Within DFT (LDA), the (10-10) surface of GaBiTe2 (R-3m) (7.6 Å film) is found to have a calculated bandgap energy of 0.45 eV.

Within DFT (r2SCAN), the neutral Pd vacancy (VPd) (site 3 of 4) in GaPd7Ca2P3 (I-4m2, tetragonal) (26-atom simulation cell, with respect to the elemental phases) is found to have a defect formation enthalpy ΔHf of 1.27 eV.

Within hybrid DFT (HSE06), Ga7InP6As2 (Cm, monoclinic) is found to have a calculated max. energy gap near EF of 1.867 eV and a calculated HOMO-LUMO energy gap ΔEHL of 1.867 eV.

InAsS2Se2 (C2, monoclinic) was studied in hybrid DFT (HSE06), where its calculated bandgap energy equals 2.34 eV.